Calculated properties

formula; space group; method; cell volume per atom [Å^3/atom]
Ti3GaAl2; Cmmm; PET-OMAD-S (machine-learned potential); 15.5